Computed values

formula  functional  remark  electronic reaction energy [eV]  reaction free energy with each gas at 1 bar (200 °C) [eV]  reaction free energy with each gas at 1 bar (300 °C) [eV]  reaction free energy with each gas at 1 bar (400 °C) [eV]
reaction Ni(CH2CHCH2)Cp(g) + 16 H2O(g) → Ni(s) + 8 CO2(g) + 21 H2(g)  r²SCAN+rVV10//rev-vdW-DF2  this method missed its lab check, putting depositions too far uphill  7.69  -1.82  -3.05  -4.34